Calculated properties

crystal; system; method; remark; energy above the lowest structure found for this film [meV per cation]
a free-standing (101) film of 5 cation layers cut from tetragonal (P42/nmc) ZrO2; indexed on a 3.6 × 3.6 × 5.2 Å cell, with 1 × (3 O replaced by 2 N) on each face per 45 Å² cell; r²SCAN+rVV10; "not checked against measurements; it may have no barrier to the lower form; only metastable"; 3